Q: What does r2SCAN+rVV10 give for CeAgPO (R3̄m)?
A: The calculated bandgap energy is 0.44 eV.

Task: estimate the r²SCAN result for TlNi₂SbTe₂ (P6₃/mmc).
Answer: E_f -0.24 eV atom⁻¹